Compound & Symmetry & System & Method & Remark & Result \\
\hline
(0001) face of hexagonal-phase La$_2$O$_3$ after hydroxylation, with OH at an areal density of 10.0 nm⁻² & - & surface O atom (bonded to H and 2 La, and to Al of the adsorbate; donating an H bond to O; 0.2 Å above the adsorbate-free surface's top heavy atom) beside the adsorbed product of the step O-AlEt2* + H2O → O-AlEt(OH)* + C2H6 (earlier: AlEt3 monomer binds at O-H and loses Et as C2H6), coverage = 0.83/nm2 & r2SCAN+rVV10 & one of several forms of this termination; the surface is metastable, as it has a lower form; the product may have lower forms & bond distance R(O–H) 0.98 Å; minimum O–La bond length 2.59 Å; maximum bond distance r$_{max}$(O–La) 2.90 Å; distance from surface O to the bonded Al atom of the adsorbate 1.79 Å; H···O distance as donor D in D–H···O 1.88 Å \\
MFM capacitor at V = 0 (film: Pca21 Hf$_{0.5}$Zr$_{0.5}$O$_2$ (111), both electrodes: Ru (0001)) & - & 6 cation planes thick, ordered alloy, hcp Ru strained to fit the film, abrupt single-domain model, polarization counted from cubic fluorite, with Zr in place of all the outermost cations at its top interface, polarized away from the top interface & TASK on r2SCAN+rVV10 geometries & not checked against measurements & ΔΦ$_{Bn}$ (top interface, vs. stoichiometric interface) 0.00 eV \\
wurtzite GaN & - & strontium dopant on a gallium site, charge 0, spin 1/2, about Cs symmetry, nucleus: Ga with 4 N at 1.94 to 2.00 Å, 4.94 Å from the atom with the most spin & r2SCAN on HSE06 geometries & the isotropic part lacks core polarization; in a test radical the isotropic part was over 25% off the all-electron value & isotropic hyperfine parameter a(⁶⁹Ga) -5.95 MHz; ⁶⁹Ga anisotropic hyperfine parameter b (A∥ = a + 2b) 0.15 MHz \\
reaction CH$_3$CHCH$_2$* → CH$_2$CHCH$_2$* + H* on Si-terminated PtSi(011) (axes b < a < c) precovered with 15.8 Si per nm² & - & 1.58 nm² surface supercell & RPBE//rev-vdW-DF2 & the surface itself rearranges; the layer rearranges into a lower form than its reference; an adsorbed state may be short-lived; the barrier may be too high, as the path starts above the reactants' lowest state; the search may have missed a lower arrangement of the layer & transition-state energy relative to the separately adsorbed products 1.43 eV \\
gas-phase reaction GaH2Me → GaH + CH4 & - & - & transition-state theory on ωB97M(2)//PBE0-D3(BJ) & not checked against measurements & log10 of the high-pressure-limit rate constant in s⁻¹ at 200 °C -17.3; log10 of the high-pressure-limit rate constant in s⁻¹ at 300 °C -11.8; log10 of the high-pressure-limit rate constant in s⁻¹ at 400 °C -8.0 \\
F-passivated 2×1 Si(100) surface with each dimer atom capped by a single F & - & one impact of a neutral 25 eV Kr atom, straight down the normal, aimed 1.31 Å off the Si atom sitting 2.5 Å below the top and 0.63 Å off the Si atom sitting 3.9 Å below the top, slab at 0 K, depth measured downward from the host's highest atom, negative above & r2SCAN molecular dynamics & one trajectory, not a mean & projectile's kinetic energy 54.2 fs into the simulation 21.13 eV; projectile's kinetic energy 63.8 fs into the simulation 18.05 eV; projectile's kinetic energy 76.8 fs into the simulation 12.25 eV; projectile's kinetic energy 105.2 fs into the simulation 4.33 eV; projectile's kinetic energy 258.2 fs into the simulation 0.17 eV; projectile's kinetic energy 468.2 fs into the simulation 0.44 eV \\
N adatom on Al/Ru-terminated RuAl(110) & - & - & RPBE//rev-vdW-DF2 & the same calculation in rev-vdW-DF2 missed its lab check & E$_f$ (vs. NH$_3$(g), H$_2$(g)) 0.34 eV \\
glassy MgAl$_2$O$_4$ & - & one triplet O2 molecule, one amorphous cell, at the diffusion path's bottleneck, nearest atom 1.05 Å from its center in the gas-free matrix, minimum penetrant–matrix distance O–Al 2.02 Å & r2SCAN+rVV10 & not checked against measurements; a learned potential made the glass; bonds of the glass change; the search can miss sites where the gas takes an electron or reacts; for the intact gas, which may also react with the glass; what the saddle joins is unconfirmed; the gas is partly an ion, which semilocal DFT favours; some of the gas's spin passes to the glass; another electronic state may be lower; a lower path may be missing; the top is approximate, as no saddle converged & permeation activation energy E$_P$ (maximum along the most favorable pathway through the glass, measured from the free gas) 3.42 eV; bottleneck energy of the easiest diffusion path through the glass, relative to the most stable site 2.11 eV; zero-point energy (ZPE) correction to the energy barrier for permeation 0.05 eV \\
theta-Al$_2$O$_3$ & - & silicon dopant on an aluminum site, at the Al site with 4 O neighbors (average distance 1.77 Å), spin moment 0 μB in the +1 charge state and 1 μB in the 0 charge state & HSE06 + one-dimensional multiphonon theory & one charge is never the lowest (negative U); from an extrapolated curve; other routes probably dominate; such values missed their lab check badly, and real capture can be far faster & electron trapping cross-section at 300 K, direct multiphonon mechanism, trap charge +1 before capture 2e-18 cm²; electron trapping cross-section at 150 K, direct multiphonon mechanism, trap charge +1 before capture 8.9e-21 cm²; electron trapping cross-section at 450 K, direct multiphonon mechanism, trap charge +1 before capture 5.8e-17 cm²; direct multiphonon electron capture coefficient at 300 K for the defect in charge state +1 3.8e-11 cm³/s; activation energy of the electron capture cross-section near 300 K, charge state +1 0.23 eV \\
amorphous In-Ga-Zn-O (In:Ga:Zn = 2:3:1) & - & Ga atom (with a share of the trapped electrons; neighbours O at 1.86, 1.93 and 1.94 Å; nearest metal Ga at 2.49 Å; 3.1 Å from the defect) at interstitial H (charge -1; as a hydroxyl; nearest metals In at 2.3 Å, Ga at 2.5 Å, Ga at 2.6 Å, Ga at 2.7 Å and Zn at 3.0 Å) & r2SCAN & not checked against measurements; a learned potential made the glass; metals trap two of the electrons, and in HSE06 such forms are almost never as stable as charge +1; includes a lasting rearrangement of the glass; without the cell's charged background, about 0.2 eV higher per unit of positive charge; with the core hole its sign may differ & initial-state Ga 1s binding energy relative to the average for gallium in the defect-free film 0.01 eV; change in the atom's initial-state Ga 1s binding energy on introducing the defect 0.18 eV \\
adsorbed CH$_2$CHCHCH$_2$ on Hf/N-terminated HfN(100) & - & - & detailed balance with unit sticking on RPBE//rev-vdW-DF2 & the same calculation in rev-vdW-DF2 missed its lab check on binding energies & log10 of the desorption rate constant in s⁻¹ at 200 °C 2.6; log10 of the desorption rate constant in s⁻¹ at 300 °C 5.2; log10 of the desorption rate constant in s⁻¹ at 400 °C 7.0 \\
orthorhombic Si$_2$N$_2$O & No. 36 & boron dopant on a silicon site, total magnetization (μB): 1 for q = 0, 0 for q = -1 & HSE06 & such values missed their lab check & lattice relaxation energy in charge state 0, starting from the relaxed structure of charge state -1 0.71 eV; Huang–Rhys factor in charge state 0, starting from the geometry of charge state -1 9.2; effective phonon frequency ħΩ for charge state 0 in the 0/-1 configuration coordinate diagram 65 meV; lattice relaxation energy in charge state -1, starting from the relaxed structure of charge state 0 1.07 eV; Huang–Rhys factor in charge state -1, starting from the geometry of charge state 0 13; effective phonon frequency ħΩ for charge state -1 in the 0/-1 configuration coordinate diagram 77 meV \\
amorphous Ga-Zn mixed oxide with a molar Ga-to-Zn ratio of 1:1 & - & O atom (bonded to 1 Ga and 2 Zn; 3.80 Å from the defect) at interstitial H (charge -1; as a hydroxyl; nearest metals Zn at 2.2 Å, Zn at 2.4 Å, Ga at 2.5 Å, Ga at 3.0 Å and Ga at 3.0 Å) & r2SCAN & such values missed their lab check; a learned potential made the glass; metals trap two of the electrons; includes a lasting rearrangement of the glass & nuclear quadrupole coupling constant C_Q of ¹⁷O 5.49 MHz; electric field gradient asymmetry parameter 0.11 \\
cobalt thermal ALD on Co(0001), precursor Co(CO)$_3$(NO), second reactant O$_2$, third reactant NH$_3$ & - & doses: 10 Pa for 2 s then 100 Pa for 10 s then 100 Pa for 10 s, with 5 s purges & a mean-field microkinetic model on RPBE//rev-vdW-DF2 (worse than guessing on published processes) & this model missed its lab check; the model has no sink for the precursor's carbon, so any that stays limits growth; unlimited, CVD-like growth from an endless supply of gas & net growth per cycle (GPC) of Co at 300 °C 940 atoms/nm²; net growth per cycle (GPC) of Co at 400 °C 560 atoms/nm² \\
reaction CH$_3$* → CH$_2$* + H* on Ni/Si-terminated NiSi(111) with 5.2 CH$_3$ per nm² preadsorbed & - & 1.16 nm² surface supercell & harmonic transition-state theory on r2SCAN+rVV10//rev-vdW-DF2 & the same calculation in rev-vdW-DF2 missed its lab check on clean surfaces' barriers & log10(k$_1$/s⁻¹), forward step, T = 200 °C 5.1; log10(k$_1$/s⁻¹), forward step, T = 300 °C 6.5; log10(k$_1$/s⁻¹), forward step, T = 400 °C 7.4 \\
breaking of the Si-O bond in a cluster model of SiGe, SiH$_2$(GeH$_3$)-OH, on reaction with HF$_2$⁻ in the aqueous phase & - & associative pathway, 3 additional explicit waters, etchant concentration 1 mol/L & PBE0-D3(BJ)/SMD//B3LYP-D4 & this method missed its lab check; no saddle was found, so a constrained structure stands in for it & activation free energy from the separated reactants to the first transition state (Si–F bond formation) at 25 °C 51.1 kJ/mol; Gibbs free energy change from the isolated reactants to transition state 3 (silicon–oxygen bond scission) at 25 °C 35.9 kJ/mol \\